With r2SCAN+rVV10, we obtain for HCl-covered 4H-SiC(11-20) (11.2 HCl per nm², starting from the bare surface) (surface unit cell of 1.07 nm²) (remark: a rebuilt layer, which a real surface needn't reach; from a provisional projection) a mean Cl-Si ICOHP (added Cl bonded to 1 Si) of -7.41 eV and a mean Cl-Si bond order ICOBI (added Cl bonded to 1 Si) of 0.87.